At the r2SCAN+rVV10 level, Cs$_{2}$Te$_{5}$ in Cmcm shows an average volume per atom of 41.7 Å³/atom.
At the r2SCAN+U level, PuNa2Br5 in Cmcm shows an average net Bader charge per Na atom of 0.89 e, an average net Bader charge per Pu atom of 1.96 e and an average net Bader charge per Br atom of -0.75 e.
At the r2SCAN+rVV10 level, Y6Te5S in C2/m shows a density of states at the Fermi energy including spin-orbit interaction of 0.17 per eV per atom.
At the HSE06 level, PaThCo$_{2}$O$_{8}$ in I$\bar{4}$m2 shows a calculated bandgap energy of 2.08 eV.